Calculated properties

Calculations on Si2GeSn (space group R3m) (+2.4% biaxial strain in the (0001) plane, other dimensions held) with AM05 yield a density of states within about 0.2 eV of the Fermi level of 0.033 states/eV per atom.
With DFT (LDA), we obtain for tetragonal Mg2 O3 Zn1 (space group I4/mmm) (+1.6% uniaxial strain along [001]) a theoretical band gap of 2.29 eV.